Computed values

- In$_{5}$AlP$_{4}$Sb$_{2}$ [#1], substitutional tin on the indium site ($\mathrm{Sn_{In}}$) (site 1 of 5), 1 of 20 replaced: r²SCAN (remark: doubtful) substitution energy 0.9 eV
- Bi$_{6}$As$_{2}$SbS$_{11}$ [#1], distant pair: LDA (remark: doubtful: the cells may differ in a second way, such as a distortion that only some of them made, so their differences needn't come from the stated change) computed widest gap near the Fermi level 0.587 eV, computed gap between filled and empty levels 0.587 eV
- RbCdSbBr2Cl4 [C2]: r²SCAN volume 34 Å³ per atom
- VPd3 [Pm-3m]: PBEsol+DMFT largest lasting moment of a d shell in the paramagnet 1.728 μB, largest instantaneous moment of a d shell 2.442 μB